First-principles data

Task: estimate the rVV10 result for C10H6S2 [P-1] (at 2 GPa).
Answer: frequency of the lowest Γ-point optical mode (negative values denote imaginary frequencies) 46.91 cm⁻¹

Task: estimate the PET-OMat-S (machine-learned potential) result for Ga4N2PAs [P3m1] (P3m1 ordered phase, 40% dissimilar pairs).
Answer: cell volume per atom 16.7 Å^3/atom

Task: estimate the N12 result for PtIrNi [P3m1] (in the PtCoNi lattice).
Answer: computed band gap 0.00 eV

Task: estimate the Stillinger-Weber (force field) result for wurtzite cadmium(II) sulfide [P63mc] (uniaxial [1-100] strain of +0.5%).
Answer: E(ε) − E(0) 0.202 meV/atom and axial stress under uniaxial loading (tensile positive) 0.522 GPa